First-principles data

r²SCANh predicts that TlInBi2O8 (space group C2/m) (remark: doubtful: the cell and its end members may not have kept one structure) has an energy of mixing from InBiO4 and TlBiO4 in the Cmcm structure of 99.21 meV/atom.